Calculated properties

LiBeB4N5 (Cmcm) by HSE06 → calculated minimum direct band gap 5.37 eV
NbOBr2F (Imm2) by rev-vdW-DF2 → calculated minimum direct band gap 1.37 eV
Si4OCl4 (Pm) by HSE06 → calculated minimum direct band gap 2.07 eV
TlC2O2 (Fmmm) by HSE06 → calculated minimum direct band gap 3.32 eV